First-principles data

Pb2Sn4S3Se3 [Pm], P substituting for Se (site 1 of 3), 1 in 6 by PBEsol => cell length a 7.166 Å, unit-cell parameter b 4.102 Å, lattice parameter c 10.25 Å, ⟨d⟩ from the doped site to its 6 NNs 2.846 Å, relative change in mean atomic volume -1.905 %
HfZr [#187], Ta replacing Zr (TaZr), 1-in-18 doping, with +2% equibiaxial strain parallel to (0001) by PBE => DOS near EF (about ±0.4 eV) 0.991 states/eV per atom
LaCoAl4 [Pmma] by PBE (remark: doubtful: it includes the strain energy of another functional's geometry) => E_form -0.52 eV atom⁻¹
YOCl [P4/nmm], (101) surface, 9.9 Å film by SCAN => E_vac − E_CBM 1.78 eV
SnGeSe4 [#82], In replacing Sn (InSn), sublattice concentration 1/5 by PBE => cell length a 6.092 Å, lattice parameter c 10.17 Å, ⟨d⟩ from the doped site to its 4 NNs 2.636 Å, relative change in mean atomic volume -1.774 %
MoAg [#11] by PBEsol (remark: doubtful) => mean carrier speed at the Fermi energy 4.729 10⁵ m/s
WNbS3Te [#156], neutral missing S atom (VS) (site 2 of 3), 24-atom simulation cell, with respect to the elemental phases by PBE+D3(BJ) => defect formation energy 3.83 eV
Ge9Si [R3m], In substituting for Si, 1 in 4 by PBEsol => cell length a 4.011 Å, lattice parameter c 49.16 Å, ⟨d⟩ from the doped site to its 4 NNs 2.566 Å, relative change in mean atomic volume 1.481 %